First-principles data

| Formula | Symmetry | System | Theory | Remark | Result |
|---|---|---|---|---|---|
| TiP₂ | Pnma | geometry optimized at the r²SCAN level, axis convention b < a < c | LAK | - | ballistic conductance per area (across the (001) plane) 0.118 ×10¹⁵ S/m²; ballistic conductance per area (across the (100) plane) 0.194 ×10¹⁵ S/m²; ballistic conductance per area (across the (010) plane) 0.206 ×10¹⁵ S/m²; ballistic conductance per area (across the (110) plane) 0.207 ×10¹⁵ S/m²; ballistic conductance per area (across the (101) plane) 0.177 ×10¹⁵ S/m²; ballistic conductance per area (across the (011) plane) 0.196 ×10¹⁵ S/m² |
| Cd₂Lu | P6/mmm | - | TASK | not checked against measurements; the lattice has imaginary phonons at 295 K in one or more functionals | ballistic conductance per area (across the (0001) plane) 0.800 ×10¹⁵ S/m²; ballistic conductance per area (across the (10-10) plane) 0.584 ×10¹⁵ S/m²; ballistic conductance per area (across the (11-20) plane) 0.602 ×10¹⁵ S/m²; ballistic conductance per area (across the (10-11) plane) 0.778 ×10¹⁵ S/m²; ballistic conductance per area (mean over all planes) 0.699 ×10¹⁵ S/m² |